DFT results

Calculations on rhombohedral ClNSr2 (space group R-3m) with PBE yield a calculated band gap of 1.85 eV. Calculations on hexagonal GaInTe2 (space group P6_3mc) with r2SCAN+rVV10 yield a volume of 33.1 Å³ per atom. Calculations on trigonal C4Ge4Pb3Si5 (space group P3m1) (P = 5 GPa) with LAK yield a density of states within about 0.4 eV of the Fermi level of 0.145 states/eV per atom. Calculations on CrFe3P2 (space group Pm) with PBE yield a volume of 11.1 Å³ per atom. With LDA, we obtain for cubic Si3Sn5 (space group P-43m) (remark: without LO-TO splitting) a highest zone-center phonon of 342 cm⁻¹. Calculations on CuAu-ordered AgInSe2 (space group P-4m2) (-1.5% (110) biaxial strain) with MACE-MPA-0+D3(BJ) (machine-learned potential) yield a lowest optical phonon at the zone centre (negative if imaginary) of 20.04 cm⁻¹. With vdW-DF-cx, we obtain for NiGe2 (space group Cmce) (+2% biaxial strain in the (001) plane) a volume of 15.5 Å³ per atom. With PBE+D3(BJ), we obtain for cubic CdCl2 (space group Fm-3m) a formation energy of -0.99 eV per atom. Experimentally, CdCl2 (R-3m) has a formation enthalpy of -92.149 kcal/mol (298 K).